{"compound": "third transition state in the aqueous cleavage of the Zr-N bond of ZrF3-NH2 (a cluster model of the oxidised surface of a nitride of Zr) by HF2⁻", "system": "3 further explicit waters, etchant at 1 mol/L, a path on which the metal first binds the new group; at this point: Zr-N breaks", "method": "ωB97M-V/SMD//B3LYP-D4", "Wiberg bond order between the central Zr and the leaving N": 0.12, "q_IAO(central Zr) [e]": 1.87, "IAO-derived partial atomic charge on the N being displaced [e]": -0.84}